Calculated properties

Calculations on a nearest-neighbor $\mathrm{V_{Si}}$–$\mathrm{S_{O}}$ pair in α-quartz SiO$_{2}$ in P3$_{2}$21 (charge +1, spin 1/2, about C1 symmetry, nucleus: Si with 4 O at 1.58 to 1.82 Å, part of the defect, 5.61 Å from the atom with the most spin) with DFT-HSE06 (remark: this charge is never the stable one; the isotropic part lacks core polarization) yield a principal ²⁹Si hyperfine value (smallest in size) of 0.10 MHz, a principal ²⁹Si hyperfine value (middle in size) of 0.11 MHz and a principal ²⁹Si hyperfine value (largest in size) of -0.20 MHz.
With DFT-HSE06, we obtain for the point defect $\mathrm{Ir_{Si}}$ in zincblende Si$_{0.5}$Ge$_{0.5}$ in F$\bar{4}$3m (an ordered alloy, charge 0, spin 1/2, about C3v symmetry, nucleus: Si with 4 Ge at 2.40 Å, 7.78 Å from the atom with the most spin, mean of 3 alike) (remark: rough, as it's sensitive to the k-mesh; the isotropic part lacks core polarization) a principal ²⁹Si hyperfine value (smallest in size) of -4.54 MHz, a principal ²⁹Si hyperfine value (middle in size) of -4.61 MHz and a principal ²⁹Si hyperfine value (largest in size) of -8.37 MHz.
With DFT-HSE06, we obtain for the point defect $\mathrm{Nb_{Si}}$ in beta-Si$_{3}$N$_{4}$ (charge -1, spin 1, about Cs symmetry, nucleus: Si with 4 N at 1.67 to 1.73 Å, 3.18 Å from the atom with the most spin) (remark: the isotropic part lacks core polarization) a principal ²⁹Si hyperfine value (smallest in size) of -15.6 MHz, a principal ²⁹Si hyperfine value (middle in size) of -15.7 MHz and a principal ²⁹Si hyperfine value (largest in size) of -19.2 MHz.
Calculations on a nearest-neighbor $\mathrm{Sc_{Si}}$–$\mathrm{Cl_{C}}$ pair in 4H-SiC in P6$_{3}$mc (4H polytype, charge +1, spin 1/2, on the quasi-cubic site of C and the quasi-cubic site of Si, about Cs symmetry, nucleus: Si with 4 C at 1.89 to 1.90 Å and 1 Si at 2.61 Å, 2.61 Å from the atom with the most spin, mean of 2 alike) with DFT-HSE06 (remark: the isotropic part lacks core polarization) yield a principal ²⁹Si hyperfine value (smallest in size) of -13.5 MHz, a principal ²⁹Si hyperfine value (middle in size) of -13.9 MHz and a principal ²⁹Si hyperfine value (largest in size) of -19.0 MHz.
Calculations on a nearest-neighbor $\mathrm{Pt_{Si}}$–$\mathrm{Ga_{Si}}$ pair in Si (charge 0, spin 1/2, about Cs symmetry, nucleus: Si with 4 Si at 2.35 to 2.36 Å, 5.88 Å from the atom with the most spin, mean of 2 alike) with DFT-HSE06 (remark: the isotropic part lacks core polarization) yield a principal ²⁹Si hyperfine value (smallest in size) of -16.5 MHz, a principal ²⁹Si hyperfine value (middle in size) of -17.0 MHz and a principal ²⁹Si hyperfine value (largest in size) of -28.5 MHz.
Calculations on Co on Si's site in Si2N2O in Cmc21 (charge 0, spin 5/2, about C1 symmetry, nucleus: Si with 1 O at 1.62 Å and 3 N at 1.71 to 1.73 Å, 3.06 Å from the atom with the most spin) with DFT-HSE06 (remark: the isotropic part lacks core polarization) yield a principal ²⁹Si hyperfine value (smallest in size) of -0.64 MHz, a principal ²⁹Si hyperfine value (middle in size) of -1.08 MHz and a principal ²⁹Si hyperfine value (largest in size) of -2.65 MHz.
With DFT-HSE06, we obtain for Y on Zr's site next to a vacancy of O in ZrSiO4 in I41/amd (charge 0, spin 1/2, about Cs symmetry, nucleus: Si with 3 O at 1.61 to 1.62 Å, with the most spin) (remark: this charge is never the stable one; the isotropic part lacks core polarization) a principal ²⁹Si hyperfine value (smallest in size) of -493 MHz, a principal ²⁹Si hyperfine value (middle in size) of -494 MHz and a principal ²⁹Si hyperfine value (largest in size) of -623 MHz.